DFT results

MnRuP in P2_1/c by DFT (r2SCAN) → heat of formation -0.47 eV per atom